DFT results

With PBEsol, we obtain for Ga2Al2Sb3P (P3m1, trigonal) (+3% (0001) biaxial strain) a strain energy Es of 17.76 meV atom⁻¹ and a mean biaxial stress (tension positive) of 3.489 GPa. With r2SCAN, we obtain for Pt2Ge3 (Pnma, orthorhombic) (+2.4% [001] uniaxial strain) a mean atomic volume of 17.7 Å^3/atom. Calculations on Au2CuSn3 (C2/m, monoclinic) (-2% [010] uniaxial strain) with MACE-MPA-0 (machine-learned potential) yield a mean atomic volume of 22.3 Å^3/atom. Calculations on CoPd3Si4 (Pm) with PET-OMat-S (machine-learned potential) (remark: without LO-TO splitting) yield a highest-frequency Γ mode without LO–TO splitting of 400 cm-1. Calculations on LaAg3Si2 (P6/mmm, hexagonal) with PBEsol yield a mean atomic volume of 19.0 Å^3/atom. With PET-MAD-S 1.6 (machine-learned potential), we obtain for Ti2ZrC3 (I4/mmm, tetragonal) an E_form of -0.97 eV/atom. Calculations on SrLaFeO4 (Cmcm, orthorhombic) with PBE+U yield an E_form of -2.93 eV/atom. Calculations on LiHgP (F-43m, cubic) (+2% (111) biaxial strain) with PET-MAD-S 1.6+D3(BJ) (machine-learned potential) yield a strain energy Es of 5.723 meV atom⁻¹ and a mean biaxial stress (tension positive) of 2.378 GPa.